First-principles data

MgCd3S4 (space group P3m1) (+3% uniaxial strain along [0001]) was studied in SCAN+rVV10, where its computed minimum direct energy gap equals 1.771 eV.
Within r2SCAN, BaTl2Se4 (space group Cccm) is found to have a computed minimum direct energy gap of 1.539 eV.
Within r2SCAN, LiNbO2 (space group P63/mmc) (+1% biaxial strain in the (10-10) plane) is found to have a computed minimum direct energy gap of 1.740 eV.
Within HSE06, monoclinic AgGaSe2O8 (space group C2/m) (in the unit cell of AgAlSe2O8) is found to have a computed minimum direct energy gap of 3.414 eV.
Within DD-r²SCANH, CsAcSe2 (space group P63/mmc) is found to have a computed minimum direct energy gap of 4.268 eV.
orthorhombic Rb4AuBr3 (space group Cmmm) (in the unit cell of Cs4AuBr3) was studied in LDA (VWN), where its computed minimum direct energy gap equals 3.240 eV.
orthorhombic Y2OS2 (space group Cmc21) was studied in HISS, where its computed minimum direct energy gap equals 4.029 eV.
Within BLYP, orthorhombic Ga3B2P5 (space group Imm2) (in the unit cell of Ga3B2As5) is found to have a computed minimum direct energy gap of 1.209 eV.
Within DD-r²SCANH, orthorhombic Li2AgF3 (space group Immm) is found to have a computed minimum direct energy gap of 7.030 eV.
Within EV93, Tl2CdF4 (space group I4/mmm) (on the lattice of Tl2ZnF4) is found to have a computed minimum direct energy gap of 3.887 eV.
hexagonal LaInO3 (space group P63/mmc) ((0001) biaxial strain, ε = +1.2%) was studied in WC, where its computed minimum direct energy gap equals 2.364 eV.
Within HSE06, monoclinic Ba2MgCdZn2Se6 (space group C2/m) ((010) biaxial strain, ε = +0.8%) is found to have a computed minimum direct energy gap of 2.889 eV.
MgZnS2 (space group I41/amd) (on the lattice of MgCdS2) was studied in HSE06, where its computed minimum direct energy gap equals 2.257 eV.
hexagonal Ga2S3 ((11-20) biaxial strain, ε = +1%) was studied in HSEsol, where its computed minimum direct energy gap equals 2.794 eV. As measured, unstrained Ga2S3 (Cc) has a band gap of 2.8 eV.
AgTlI2 (space group I4/mcm) (at 1 GPa) was studied in PBEsol, where its computed minimum direct energy gap equals 1.103 eV.
Within HSE06, trigonal Li3Nb2BiO9 (space group P-3m1) is found to have a computed minimum direct energy gap of 3.616 eV.